Computed values

Q: What does PBE give for half-Heusler TiCoSn?
A: The maximum on-site magnetic moment is 0.34 μ_B, the magnetization is 0.18 T, the absolute value of the spin polarization at EF is 45 % and the ferromagnetic stabilization energy relative to the lowest competing magnetic order is 5 meV per magnetic atom.
In experiments on it, the saturation moment per atom is 0.119 μB (C1_b half-Heusler).

Q: What does r2SCAN give for K2Cu2IrO6 (C2/m)?
A: The maximum on-site magnetic moment is 0.97 μ_B, the magnetization is 0.00 T and the ferromagnetic stabilization energy relative to the lowest competing magnetic order is -45 meV per magnetic atom.

Task: estimate the r2SCAN+U result for NaCo2O4 (C2/m).
Answer: maximum on-site magnetic moment 1.04 μ_B, magnetization 0.00 T and ferromagnetic stabilization energy relative to the lowest competing magnetic order -20 meV per magnetic atom
When Na0.5CoO2 (alloy, Pmmn) is measured, the ordered moment is 0.34 μB (for Co, Co1 site (larger moment), low temperature, neutron diffraction).

Task: estimate the r2SCAN result for the lithium copper palladium oxide Li4Cu2PdO5 (Pmmm, #47).
Answer: maximum on-site magnetic moment 0.57 μ_B, magnetization 0.00 T and ferromagnetic stabilization energy relative to the lowest competing magnetic order -135 meV per magnetic atom

Q: What does r2SCAN give for the yttrium iron hydride YFe2H4 (I4_1/a, #88)?
A: The maximum on-site magnetic moment is 2.53 μ_B, the magnetization is 1.02 T, the absolute value of the spin polarization at EF is 45 % and the ferromagnetic stabilization energy relative to the lowest competing magnetic order is 117 meV per magnetic atom.
As measured, YFe2H4 (phase not stated) has a saturation moment per atom of 0.523 μB (4.2 K, nominal hydrogen content).

Q: What does r2SCAN give for the ruthenium rhenium oxide RuReO4 (P2/c, #13)?
A: The maximum on-site magnetic moment is 0.67 μ_B, the magnetization is 0.19 T, the absolute value of the spin polarization at EF is 63 % and the ferromagnetic stabilization energy relative to the lowest competing magnetic order is 13 meV per magnetic atom.

Task: estimate the r2SCAN result for the calcium lead chromium oxide CaPbCr2O6 (Imm2, #44).
Answer: maximum on-site magnetic moment 1.88 μ_B, magnetization 0.00 T and absolute value of the spin polarization at EF 0.0 %

Q: What does r2SCAN give for intermetallic Mo13Fe3Pt16 (Cmmm, #65)?
A: The maximum on-site magnetic moment is 3.22 μ_B, the magnetization is 0.00 T, the absolute value of the spin polarization at EF is 0.0 % and the ferromagnetic stabilization energy relative to the lowest competing magnetic order is -44 meV per magnetic atom.